Calculated properties

Compound; Space group; Case; Functional; Remark; ⁶⁷Zn A-tensor principal value closest to zero [MHz]; Principal component of A(⁶⁷Zn) with the second-largest absolute value [MHz]; ⁶⁷Zn principal hyperfine coupling constant (largest in magnitude) [MHz]
InGaZnO4; P2/m; N on O's site, Ga and Zn ordered in rows, charge +1, spin 1, on the O site with 2 Ga and 2 Zn at a mean 1.99 Å, about Cs symmetry, nucleus: Zn with 3 O at 1.95 to 1.97 Å and 1 N at 2.04 Å, 2.04 Å from the atom with the most spin, mean of 2 alike; HSE06; "this charge is never the stable one; the isotropic part lacks core polarization"; -9.61; -19.5; -23.8
B4 zinc oxide; -; Mn(Zn), charge +2, spin 3/2, about Cs symmetry, nucleus: Zn with 4 O at 1.94 to 2.13 Å, 3.28 Å from the atom with the most spin, mean of 3 alike; HSE06; the isotropic part lacks core polarization; 1.71; 1.82; 2.36